First-principles data

According to r2SCAN+rVV10, potassium oxopentachlororhenate(V) (K2ReOCl5) (Pnma) has a distance to the convex hull of 28 meV per atom, an energy of cohesion of 3.82 eV atom⁻¹, a calculated density of 3.55 g cm⁻³ and a DFT+SOC formation energy of -1.675 eV atom⁻¹.